Q: What does PET-OMAD-S (machine-learned potential) give for In4AlGaAs4Sb2 (space group P3m1)?
A: The volume is 28.4 Å³/atom.

Q: What does GFN1-xTB (tight binding) give for SnGe (space group C2/m) (+0.75% biaxial strain in the (001) plane)?
A: The lowest optical phonon at the zone centre (negative if imaginary) is 10.04 cm⁻¹.

Q: What does SevenNet-0 (machine-learned potential) give for TaV2MoSe6 (space group R3) (+2.25% biaxial strain in the (0001) plane, other dimensions held)?
A: The energy relative to the unstrained cell is 8.331 meV/atom and the mean in-plane stress, positive in tension is 2.666 GPa.

Task: estimate the PET-OMat-S (machine-learned potential) result for RbCuVN2 (space group P-4m2).
Answer: elastic constant C11 153.2 GPa, elastic constant C12 72.91 GPa, elastic constant C13 23.52 GPa, elastic constant C33 111.5 GPa and elastic constant C44 -8.89 GPa

Task: estimate the r2SCAN result for cubic Laves phase YIr2.
Answer: lowest optical phonon at the zone centre (negative if imaginary) 55.53 cm⁻¹

Task: estimate the PBEsol result for LuRe6Sn6 (space group P6/mmm) (under biaxial strain of -1.2% in the (0001) plane).
Answer: strain normal to the (0001) plane 0.901 %

Task: estimate the PBEsol result for MgO (space group R-3m).
Answer: hole mass (harmonic mean over directions) 1.488 m_e

Q: What does SCAN give for La3LuO6 (space group R-3) (remark: doubtful: it includes the strain energy of another functional's geometry)?
A: The energy of formation is -3.87 eV/atom.